Simulation summary

| crystal | case | theory | Hirshfeld partial charge on W in the reaction product [e] | Hirshfeld atomic charge of the silicon at the reaction centre in the product [e] |
|---|---|---|---|---|
| gas-phase reaction WF6 + cyclo[OSiH2OSiH2OSiH2OSiH2] → W(OSiH2OSiH2OSiH2OSiH2F)F5 | second reactant: a molecular model of a siloxane ring of four Si; surface modeled: silica | ωB97X-D3(BJ) | 0.97 | 0.49 |